Calculated properties

| Formula | Symmetry | Theory | Remark | Magnetic moment per atom [μB per atom] |
|---|---|---|---|---|
| MnP-type nickel monosilicide | No. 62 | r2SCAN meta-GGA | - | 0.00 |
| Ba2CuInS4 | No. 33 | r2SCAN meta-GGA | - | 0.00 |
| Ti5In9Ge6 | P21 | r2SCAN meta-GGA | - | 0.00 |
| zirconium oxide sulfide | No. 62 | r2SCAN meta-GGA | - | 0.00 |
| RuO(NO3)2 | Immm | r2SCAN+rVV10 | - | 0.00 |
| NiTi2V2N3 | No. 143 | r2SCAN meta-GGA | - | 0.04 |
| Sc2In | P63/mmc | r2SCAN meta-GGA | the magnetic order is undecided | 0.31 |
| WMn2Al2Si4 | No. 139 | r2SCAN meta-GGA | - | 0.00 |